Compound & Space group & Case & Theory & Electron work function [eV] \\
\hline
GaInAsSb (110) surface & #99 & 8.1-Å-thick slab & r2SCAN+SOC & 4.18 \\